DFT results

| Formula | Space group | Theory | Remark | Static permittivity |
|---|---|---|---|---|
| AuInSSe | I2₁2₁2₁ | r²SCAN | doubtful: this method may have relaxed the cell to another structure than the given one | 13 |
| zinc hafnium oxide (Zn₂HfO₄) | Cmmm | r²SCAN | - | 23 |